When one Ar atom in amorphous Hf2Si2O5N2 (at one cell's lowest site, centred 3.1 Å from the nearest atom of the undisturbed glass, closest contact Ar to O 3.12 Å) is calculated with PBE0-D3(BJ) on r²SCAN+rVV10 geometries (remark: not checked against measurements; a learned potential made the glass), the E_sol (vs. free gas, < 0 if bound) is -0.30 eV. When a Pd substitutional on N in TiAlN2 in #141 (ordered alloy) is calculated with PBEsol on r²SCAN geometries (remark: not checked against measurements), the heat of solution of palladium (references: bulk Pd, N2) is 8.09 eV. We ran RPBE on rescaled r²SCAN geometries on one bromine atom captured by a single vacancy in Pt in #225 (Br neighboring 12 Pt, incl. vacancy formation, μ_Br from Br2(g)) (remark: not checked against measurements; run without spin, though r2SCAN would give the crystal moments) and found that its dissolution energy neglecting zero-point vibrations is 2.94 eV and its solution energy E_sol with r²SCAN ZPE is 2.95 eV. When a Si substitutional on Pt in PtAl2 in #225 (rich limits from the elemental reference phases or the onset of spontaneous vacancy formation, neglecting secondary compound phases) is calculated with PBEsol on r²SCAN geometries (remark: not checked against measurements), the dissolution energy of Si from bulk Si (Pt-rich) is 1.88 eV and the dissolution energy of Si from bulk Si (Al-rich) is -0.71 eV. When Os on Au's site in AuAl2 in Fm-3m (rich limits set by the pure elements or spontaneous vacancies, ignoring other compounds) is calculated with optB86b-vdW on r²SCAN geometries (remark: not checked against measurements), the dissolution energy of Os from bulk Os (Au-rich) is 0.49 eV and the dissolution energy of Os from bulk Os (Al-rich) is -0.83 eV. We ran optB86b-vdW on r²SCAN geometries on a Ca substitutional on Si in Ti5Si3 in #193 (remark: not checked against measurements) and found that its Ca impurity formation energy, referenced to bulk Ca and bulk Si is 5.79 eV. We ran PBEsol on r²SCAN geometries on a Nb interstitial defect in Ta4N5 in #87 (remark: not checked against measurements) and found that its Nb defect formation energy (reference: elemental bulk Nb) is 0.13 eV. When interstitial W in amorphous Zr2Al2O7 (charge state +4, E_F at midgap, averaged over the lowest-energy site of each cell) is calculated with HSE06 on r²SCAN geometries (remark: not checked against measurements; a learned potential made the glass), the solution energy referenced to the isolated W atom is -6.77 eV. When a S interstitial defect in TiSi2 in #63 (energetically most favorable site, S supplied by H2S precursor, H2 given off) is calculated with PBEsol on rescaled r²SCAN geometries (remark: not checked against measurements), the dissolution energy neglecting zero-point vibrations is 4.73 eV and the solution energy E_sol with r²SCAN ZPE is 4.67 eV. We ran RPBE on r²SCAN geometries on a Ni substitutional on C in Ta2AlC in #194 (remark: not checked against measurements) and found that its Ni impurity formation energy, referenced to bulk Ni and diamond is 4.30 eV. When Cl bound to the Si vacancy in Mo3Si in #223 (Cl neighboring 12 Mo, incl. Si vacancy formation, μ_Cl from HCl with H2 as product, μ_Si from pure Si) is calculated with r²SCAN+rVV10 on rescaled r²SCAN geometries (remark: not checked against measurements), the dissolution energy neglecting zero-point vibrations is 5.97 eV and the solution energy E_sol with r²SCAN ZPE is 5.95 eV. When a La substitutional on Nb in NbSi2 in #180 is calculated with optB86b-vdW on r²SCAN geometries (remark: not checked against measurements), the La impurity formation energy, referenced to bulk La and bulk Nb is 3.86 eV. We ran r²SCAN+rVV10 on r²SCAN geometries on an excess Co atom in borophosphosilicate glass with B/Si = 3/14 and P/Si = 2/14 (charge state -1, E_F at midgap, averaged over the lowest-energy site of each cell) (remark: not checked against measurements; the glass is a bond-switching model) and found that its solution energy with respect to elemental bulk Co is 3.04 eV and its solution energy referenced to the isolated Co atom is -1.86 eV. When Fe on Si's site in Ni2Si in Pnma (rich limits set by the pure elements or spontaneous vacancies, ignoring other compounds) is calculated with r²SCAN (remark: not checked against measurements), the dissolution energy of Fe from bulk Fe (Ni-rich) is 0.00 eV and the dissolution energy of Fe from bulk Fe (Si-rich) is 1.58 eV. We ran r²SCAN on interstitial V in TiTaN2 in I41/amd (an ordered alloy) (remark: not checked against measurements) and found that its V defect formation energy (reference: elemental bulk V) is 5.98 eV. We ran RPBE on r²SCAN geometries on an extra V atom in amorphous Pd80Si20 (relaxed from the largest voids, mean over sites) (remark: not checked against measurements; a learned potential made the glass) and found that its solution energy with respect to elemental bulk V is 0.28 eV and its solution energy at the saddle point of the lowest-barrier hop, relative to bulk V is 1.09 eV. We ran RPBE on r²SCAN geometries on a Mn substitutional on Al in Mo3Al in #223 (rich limits from the elemental reference phases or the onset of spontaneous vacancy formation, neglecting secondary compound phases) (remark: not checked against measurements) and found that its dissolution energy of Mn from bulk Mn (Mo-rich) is 0.33 eV and its dissolution energy of Mn from bulk Mn (Al-rich) is 1.26 eV. We ran r²SCAN on In on C's site in WC in P-6m2 (remark: not checked against measurements) and found that its In impurity formation energy, referenced to bulk In and diamond is 11.09 eV. When interstitial Zr in amorphous Si3N4 (q = 0, average of the lowest-energy sites of the cells) is calculated with HSE06 on r²SCAN geometries (remark: not checked against measurements; a learned potential made the glass; the guest binds to a flaw of the glass in some cells), the solution energy referenced to the isolated Zr atom is -6.24 eV. When an Ag substitutional on Sc in ScAl in #221 (rich limits from the elemental reference phases or the onset of spontaneous vacancy formation, neglecting secondary compound phases) is calculated with optB86b-vdW on r²SCAN geometries (remark: not checked against measurements), the dissolution energy of Ag from bulk Ag (Sc-rich) is 0.87 eV and the dissolution energy of Ag from bulk Ag (Al-rich) is -0.08 eV. When an Ir substitutional on Rh in RhAl in #221 (rich limits from the elemental reference phases or the onset of spontaneous vacancy formation, neglecting secondary compound phases) is calculated with optB86b-vdW on r²SCAN geometries (remark: not checked against measurements), the dissolution energy of Ir from bulk Ir (Rh-rich) is 0.15 eV and the dissolution energy of Ir from bulk Ir (Al-rich) is -1.58 eV. We ran PBEsol on r²SCAN geometries on a substitutional Os atom in W in #229 (remark: not checked against measurements) and found that its Os defect formation energy (reference: elemental bulk Os) is 0.81 eV. When one Cl2 molecule in a-GeS2 (lowest-energy solute site in one amorphous cell, centred 3.49 Å from the nearest atom of the solute-free host, minimum solute–host separation r(Cl–S) = 2.54 Å) is calculated with r²SCAN+rVV10 (remark: not checked against measurements; a learned potential made the glass; for the intact gas, which may also react with the glass), the E_sol (vs. free gas, < 0 if bound) is -0.71 eV and the zero-point energy correction to the solution energy is 0.02 eV. When an extra Ir atom in amorphous Zn2SiO4 (charge +2, Fermi level at mid-gap, mean over cells' lowest sites) is calculated with r²SCAN+rVV10 on r²SCAN geometries (remark: not checked against measurements; a learned potential made the glass), the solution energy with respect to elemental bulk Ir is 2.11 eV and the solution energy referenced to the isolated Ir atom is -5.47 eV. When an Os substitutional on N in TiN in #225 is calculated with RPBE on r²SCAN geometries (remark: not checked against measurements), the heat of solution of osmium (references: bulk Os, N2) is 8.58 eV. We ran PBEsol on r²SCAN geometries on a Si substitutional on Al in OsAl in #221 (remark: not checked against measurements) and found that its Si impurity formation energy, referenced to bulk Si and bulk Al is -0.48 eV. When a substitutional Hf atom in Os in #194 is calculated with r²SCAN (remark: not checked against measurements), the Hf defect formation energy (reference: elemental bulk Hf) is -0.43 eV. We ran HSE06 on r²SCAN geometries on interstitial Mo in amorphous Y2Si2O7 (charge state +4, E_F at midgap, averaged over the lowest-energy site of each cell) (remark: not checked against measurements; a learned potential made the glass) and found that its solution energy referenced to the isolated Mo atom is -2.92 eV. When Al on Ni's site in NiSi2 in Fm-3m (rich limits set by the pure elements or spontaneous vacancies, ignoring other compounds) is calculated with optB86b-vdW on r²SCAN geometries (remark: not checked against measurements), the dissolution energy of Al from bulk Al (Ni-rich) is 2.65 eV and the dissolution energy of Al from bulk Al (Si-rich) is 1.67 eV. When a Sb substitutional on N in WN in #221 (rich limits from the elemental reference phases or the onset of spontaneous vacancy formation, neglecting secondary compound phases) is calculated with r²SCAN (remark: not checked against measurements), the dissolution energy of Sb from bulk Sb (W-rich) is 6.53 eV and the dissolution energy of Sb from bulk Sb (N-rich) is 7.49 eV. We ran optB86b-vdW on r²SCAN geometries on a Sb substitutional on W in WSi2 in #139 (remark: not checked against measurements; may not be converged with the cell's size) and found that its Sb impurity formation energy, referenced to bulk Sb and bulk W is 6.69 eV. When a Bi substitutional on N in ZrN in #225 (rich limits from the elemental reference phases or the onset of spontaneous vacancy formation, neglecting secondary compound phases) is calculated with PBEsol on r²SCAN geometries (remark: not checked against measurements), the dissolution energy of Bi from bulk Bi (Zr-rich) is 7.91 eV and the dissolution energy of Bi from bulk Bi (N-rich) is 10.88 eV.